Computed values

[B3LYP-D4/C-PCM with no outer waters] neutral complex [AlF3(H2O)3] in water, octahedral, singlet: shortest bond distance d(Al–F) = 1.754 Å, max. Al-F bond distance = 1.759 Å, min. Al–water bond length = 1.994 Å, max. aluminum–water bond length r(Al–Ow) = 2.048 Å